Simulation summary

According to r²SCAN, tetragonal Ru2Mg2Ge (space group I4/mmm, tetragonal) (remark: the magnetic order is undecided) has a net spin moment of 0.13 μ_B/atom.